Computed values

Q: What does r2SCAN+rVV10 give for the (110) surface of Nb2CrMn (Fm-3m) (10.8 Å film)?
A: The magnetic moment is 0.52 μ_B/atom.

Q: What does HISS give for a Mn2Ni4Zn3(001) slab (C2/m, No. 12) (thickness t = 14.7 Å)?
A: The magnetic moment is 1.10 μ_B/atom.

Task: estimate the GGA-PBEsol result for a (010) film of Mn2Ag2AlS6 (roughly 10 angstroms thick, using the ordered phase's crystallographic axes, outermost sulfur atoms replaced by oxygen).
Answer: magnetic moment 0.51 μ_B/atom

Task: estimate the MS1 result for Fe2Co2Al7 (C2/m).
Answer: magnetic moment 0.27 μ_B/atom

Q: What does BEEF-vdW give for a (101) film of BaCo2N2 (roughly 8 angstroms thick, using the ordered phase's crystallographic axes, outermost cobalt atoms replaced by copper)?
A: The magnetic moment is 0.13 μ_B/atom.

Q: What does HSE03 give for the (100) surface of USbTe (P4/nmm) (8.5 Å film)?
A: The magnetic moment is 0.95 μ_B/atom.

Task: estimate the DFT-LDA result for L21 TaCo2Ga.
Answer: magnetic moment 0.34 μ_B/atom

Q: What does vdW-DF-cx give for CoAuIn (Imma, No. 74)?
A: The magnetic moment is 0.30 μ_B/atom.

Q: What does GGA-PBEsol give for a NiGeO3(0001) slab (R-3, No. 148) (thickness t = 9.1 Å)?
A: The magnetic moment is 0.40 μ_B/atom.

Q: What does rVV10 give for a sheet of MnNiS4 (C2/m, No. 12) (1 monolayer)?
A: The magnetic moment is 0.47 μ_B/atom.

Q: What does r2SCAN meta-GGA give for a LaCoBC(001) slab (P4/nmm, No. 129) (thickness t = 7.7 Å)?
A: The magnetic moment is 0.19 μ_B/atom.

Q: What does DFT-LDA give for a RhNiCu2(100) slab (I-4m2, No. 119) (thickness t = 5.5 Å)?
A: The magnetic moment is 0.20 μ_B/atom.